We ran r2SCAN meta-GGA on AuBSi (space group P6$_{3}$/mmc) and found that its mean density of states in a window of roughly ±0.2 eV centred on E$_{F}$ is 0.143 states/eV per atom. We ran DFT (PBE) on AgAlCu (space group Imm2) (uniaxial strain ∥ [001]: +2%) and found that its longest Cu–neighbour distance in the first coordination sphere is 3.258 Å and its strain averaged over the two transverse directions is -0.806 %. We ran MACE-MPA-0 (machine-learned potential) on INNi$_{3}$Sn$_{2}$ (space group R3m) and found that its bulk elastic modulus is 56 GPa. We ran r2SCAN meta-GGA on a freestanding sheet of ordered W$_{0.25}$Mo$_{0.75}$O$_{3}$ and found that its conduction-band effective mass is 0.34 m₀.